Q: What does r²SCAN+rVV10 shifted to the HSE06 gap give for Tl$_3$Pm$_2$TbTe$_6$ (C2/m, No. 12)?
A: The refractive index at 589 nm (along b) is 3.54, the refractive index at 589 nm (along a) is 3.54 and the refractive index at 589 nm (perpendicular to the ab plane) is 3.57.

Q: What does r²SCAN shifted to the HSE06 gap give for K$_2$HgF$_5$ (C2/c, No. 15)?
A: The refractive index at 589 nm (at 4° from c) is 1.39, the refractive index at 589 nm (nearly perpendicular to the bc plane) is 1.79 and the refractive index at 589 nm (nearly perpendicular to the ac plane) is 1.96.

Q: What does r²SCAN+rVV10 shifted to the HSE06 gap give for Tl$_2$MgCl$_3$F (Immm, No. 71)?
A: The refractive index at 589 nm (along a) is 2.09, the refractive index at 589 nm (along b) is 2.11 and the refractive index at 589 nm (along c) is 2.05.

Task: estimate the r²SCAN+rVV10 shifted to the HSE06 gap result for Cs$_2$KNbTe$_4$ (I$\bar{4}$2m, No. 121).
Answer: refractive index at 589 nm (across c) 2.90 and refractive index at 589 nm (along c) 2.97

Task: estimate the r²SCAN+rVV10 shifted to the HSE06 gap result for C$_{28}$H$_{22}$Ag$_2$Cl$_2$O$_8$ (P$\bar{1}$, No. 2).
Answer: refractive index at 589 nm (at 44° from c) 1.81, refractive index at 589 nm (at 41° from a) 2.00 and refractive index at 589 nm (at 39° from b) 2.62

Task: estimate the r²SCAN+rVV10 shifted to the HSE06 gap result for C$_2$H$_7$N$_7$ (Pnma, No. 62).
Answer: refractive index at 589 nm (along a) 1.71, refractive index at 589 nm (along b) 1.44 and refractive index at 589 nm (along c) 1.70

Q: What does r²SCAN+rVV10 shifted to the HSE06 gap give for KTbSiS4 (P21)?
A: The refractive index at 589 nm (nearly perpendicular to the ab plane) is 2.19, the refractive index at 589 nm (along b) is 2.23 and the refractive index at 589 nm (at 5° from a) is 2.29.

Q: What does r²SCAN+U+rVV10 shifted to the HSE06 gap give for CoRe$_2$O$_8$ (P$\bar{3}$m1, No. 164)?
A: The refractive index at 589 nm (across c) is 2.07 and the refractive index at 589 nm (along c) is 2.05.

Task: estimate the r²SCAN shifted to the HSE06 gap result for LaBiV$_2$O$_8$ (I$\bar{4}$m2, No. 119).
Answer: refractive index at 589 nm (across c) 2.13 and refractive index at 589 nm (along c) 2.35

Task: estimate the r²SCAN shifted to the HSE06 gap result for CuInZrSe3 (P21/m).
Answer: refractive index at 589 nm (at 4° from a) 3.58, refractive index at 589 nm (along b) 3.91 and refractive index at 589 nm (nearly perpendicular to the ab plane) 4.07

Q: What does r²SCAN+U shifted to the HSE06 gap give for Ca$_2$SnVO$_6$ (P2$_1$/c, No. 14)?
A: The refractive index at 589 nm (at 47° from c) is 2.08, the refractive index at 589 nm (along b) is 2.13 and the refractive index at 589 nm (at 13° from a) is 2.16.

Task: estimate the r²SCAN+rVV10 shifted to the HSE06 gap result for La$_7$BBr$_{12}$ (R$\bar{3}$, No. 148).
Answer: refractive index at 589 nm (across c) 1.92 and refractive index at 589 nm (along c) 2.03

Task: estimate the r²SCAN+U shifted to the HSE06 gap result for BaCoO2Cl (Cmcm).
Answer: refractive index at 589 nm (along a) 1.92, refractive index at 589 nm (along b) 1.69 and refractive index at 589 nm (along c) 2.01

Q: What does r²SCAN+rVV10 shifted to the HSE06 gap give for the lithium lead uranium selenide Li₃Pb₂USe₆ (C2/m)?
A: The refractive index at 589 nm (nearly perpendicular to the ab plane) is 3.14, the refractive index at 589 nm (along b) is 3.36 and the refractive index at 589 nm (at 4° from a) is 3.45.

Task: estimate the r²SCAN shifted to the HSE06 gap result for K$_2$UO$_2$S$_2$ (C2/m, No. 12).
Answer: refractive index at 589 nm (at 18° from a) 1.95, refractive index at 589 nm (at 12° from c) 2.20 and refractive index at 589 nm (along b) 2.53

Q: What does r²SCAN+rVV10 shifted to the HSE06 gap give for C$_{12}$H$_{15}$FN$_2$O$_4$ (C2, No. 5)?
A: The refractive index at 589 nm (nearly perpendicular to the ab plane) is 1.57, the refractive index at 589 nm (along b) is 1.73 and the refractive index at 589 nm (at 7° from a) is 1.89.

Task: estimate the r²SCAN+rVV10 shifted to the HSE06 gap result for Cs$_3$Ce$_2$AcTe$_6$ (C2/m, No. 12).
Answer: refractive index at 589 nm (perpendicular to the ab plane) 2.24, refractive index at 589 nm (along a) 2.35 and refractive index at 589 nm (along b) 2.35

Task: estimate the r²SCAN+rVV10 shifted to the HSE06 gap result for P$_2$Se$_7$ (P$\bar{1}$, No. 2).
Answer: refractive index at 589 nm (at 24° from c) 2.97, refractive index at 589 nm (at 28° from a) 3.54 and refractive index at 589 nm (at 8° from b) 4.49

Task: estimate the r²SCAN shifted to the HSE06 gap result for TlAsF$_4$ (C2, No. 5).
Answer: refractive index at 589 nm (along b) 1.65, refractive index at 589 nm (along a) 1.68 and refractive index at 589 nm (perpendicular to the ab plane) 1.74

Task: estimate the r²SCAN+rVV10 shifted to the HSE06 gap result for Ca(SeH)I (P6$_3$mc, No. 186).
Answer: refractive index at 589 nm (across c) 1.99 and refractive index at 589 nm (along c) 1.98

Q: What does r²SCAN+U shifted to the HSE06 gap give for V$_2$(PO$_4$)$_3$ (P2$_1$/c, No. 14)?
A: The refractive index at 589 nm (at 14° from c) is 2.45, the refractive index at 589 nm (along b) is 2.53 and the refractive index at 589 nm (at 21° from a) is 2.65.

Task: estimate the r²SCAN shifted to the HSE06 gap result for BiTaW$_2$O$_{10}$ (Amm2, No. 38).
Answer: refractive index at 589 nm (along a) 2.63, refractive index at 589 nm (along b) 2.57 and refractive index at 589 nm (along c) 2.34

Q: What does r²SCAN shifted to the HSE06 gap give for Cs$_2$ReF$_7$ (C2/c, No. 15)?
A: The refractive index at 589 nm (at 4° from a) is 1.55, the refractive index at 589 nm (along b) is 1.59 and the refractive index at 589 nm (nearly perpendicular to the ab plane) is 1.59.

Task: estimate the r²SCAN+rVV10 shifted to the HSE06 gap result for Li2Ge3Br8 (C2/m).
Answer: refractive index at 589 nm (at 47° from c) 2.41, refractive index at 589 nm (along b) 2.42 and refractive index at 589 nm (at 27° from a) 2.42